Calculated properties

- non-crystalline InGaZnO4, random atom, defects: none: HSE06 ΔSCF on r2SCAN geometries (remark: not checked against measurements; a learned potential made the glass) mean O 1s core-level binding-energy shift over the 7 sites bonded to 1 In, 1 Ga and 2 Zn (relative to the O mean in the defect-free film) 0.02 eV, Zn 2p BE shift vs. the defect-free film's Zn mean (average of 16 sites) -0.09 eV, minimum ΔEB(Zn 2p) over 16 sites, referenced to the mean for Zn in the defect-free film -0.53 eV, highest Zn 2p core-level shift among 16 sites, relative to the mean Zn 2p binding energy of the defect-free film 0.63 eV, Zn 2p ΔBE spread (1σ over 16 sites) 0.33 eV, ΔEB(Zn 2p) relative to the Zn average in the defect-free film (mean of the 10 sites coordinated to 4 O) -0.08 eV
- alpha-quartz SiO2 (P3221), interstitial Pt, charge +2, atom: O with 2 Si at 1.69 Å and 1 Pt at 2.00 Å, 2.0 Å from the defect: HSE06 ΔSCF on r2SCAN geometries (remark: such values missed their lab check) ΔBE(O 1s) vs. defect-free bulk 3.52 eV